Calculated properties

Within r2SCAN, MgH2 (magnesium hydride) [Pn-3m] is found to have a total magnetic moment per atom of 0.0 μB/atom.
Within r2SCAN+U, Li2MnSiO4 (lithium manganese silicate) [Cm] is found to have a total magnetic moment per atom of 0.0 μB/atom.
LaTeCl [P4/nmm] was studied in PBE, where its total magnetic moment per atom equals 0.0 μB/atom.
Mg3Mn2NiO6 [P-3m1] was studied in r2SCAN+U, where its total magnetic moment per atom equals 0.0 μB/atom.
RhVO4 [P2/c] was studied in r2SCAN, where its total magnetic moment per atom equals 0.0 μB/atom.
Hg2Pd2SSe3 [P1] was studied in optB86b-vdW, where its total magnetic moment per atom equals 0.0 μB/atom.
Ba2SrI6 [P-3] was studied in r2SCAN+rVV10, where its total magnetic moment per atom equals 0.0 μB/atom.
Within PBE, NiPtRh3 [Cm] is found to have a total magnetic moment per atom of 0.1 μB/atom.
Ac2CoNiO6 [R-3] was studied in r2SCAN, where its total magnetic moment per atom equals 0.3 μB/atom.
Cs2Ge4Sr [I-4] was studied in r2SCAN, where its total magnetic moment per atom equals 0.0 μB/atom.
CuIn2LiSe4 [I-4] was studied in r2SCAN, where its total magnetic moment per atom equals 0.0 μB/atom.
Within r2SCAN+U, CoCrO3 [Pnma] is found to have a total magnetic moment per atom of 0.2 μB/atom.
Within r2SCAN, LiMn3Co3P4 [P-6m2] is found to have a total magnetic moment per atom of 0.0 μB/atom.
Within PBE, NNiV3 [Cmcm] is found to have a total magnetic moment per atom of 0.0 μB/atom.
Na2Rh2GaAs [P4mm] was studied in r2SCAN, where its total magnetic moment per atom equals 0.0 μB/atom.
Within r2SCAN, BBeLa [P-6m2] is found to have a total magnetic moment per atom of 0.0 μB/atom.
Within HSEsol, ScAlN2 [I41/amd] is found to have a total magnetic moment per atom of 0.0 μB/atom.
MgRu2Zr [Fm-3m] was studied in r2SCAN, where its total magnetic moment per atom equals 0.0 μB/atom.
Within r2SCAN, Al5Fe11W4 [I4/m] is found to have a total magnetic moment per atom of 0.0 μB/atom.
Within PBE, B7C9La4 [Pmm2] is found to have a total magnetic moment per atom of 0.0 μB/atom.
Ag2Se (silver selenide) [Fm-3m] was studied in r2SCAN, where its total magnetic moment per atom equals 0.0 μB/atom.
Rb2BaHfSi2O8 [P-3m1] was studied in r2SCAN, where its total magnetic moment per atom equals 0.0 μB/atom.
BaCuFeSe3 [C2221] was studied in r2SCAN, where its total magnetic moment per atom equals 0.0 μB/atom.
CaNiO6Si2 [C2/c] was studied in r2SCAN, where its total magnetic moment per atom equals 0.0 μB/atom.